Computed values

| crystal | case | theory | remark | core-level In 3d binding-energy shift (relative to its element's mean in the defect-free film, mean over 35 sites where that is In) [eV] | core-level In 3d binding-energy shift (relative to its element's mean in the defect-free film, lowest of 35 sites where that is In) [eV] | core-level In 3d binding-energy shift (relative to its element's mean in the defect-free film, highest of 35 sites where that is In) [eV] | core-level In 3d binding-energy shift (relative to its element's mean in the defect-free film, mean over the 15 sites where it's bonded to 3 O) [eV] | core-level In 3d binding-energy shift (relative to its element's mean in the defect-free film, mean over the 15 sites where it's bonded to 4 O) [eV] | core-level In 3d binding-energy shift (relative to its element's mean in the defect-free film, mean over the 4 sites where it's bonded to 5 O) [eV] |
|---|---|---|---|---|---|---|---|---|---|
| non-crystalline InGaZnO4 formed by cooling at 270 kelvin per picosecond | metal with a share of the trapped electrons at interstitial H (charge -1; with two electrons trapped on metals) | r²SCAN ΔSCF | not checked against measurements; a learned potential made the glass; without the cell's charged background, about 0.2 eV higher per unit of positive charge; some sites may ionize in a larger cell; some sites aren't minima in HSE06; some sites include a lasting rearrangement of the glass; most sites are probably less stable than at charge +1 | -0.43 | -0.85 | 0.08 | -0.32 | -0.49 | -0.50 |